At the r2SCAN+rVV10 level, butanal adsorbed on Ru(0001), with a quarter layer of O in hcp hollows (2×2) (coverage 0.99 per nm², intact) shows a shortest bond from adsorbate O to surface Ru of 2.13 angstrom, a shortest bond from adsorbate C to surface Ru of 2.14 angstrom, a shortest bond from adsorbate H to surface Ru of 1.93 angstrom, a largest C-O bond length change upon adsorption of 0.195 angstrom, a largest C-H bond length change upon adsorption of 0.046 angstrom and a largest-magnitude change in C-C bond length on adsorption (signed) of 0.019 angstrom.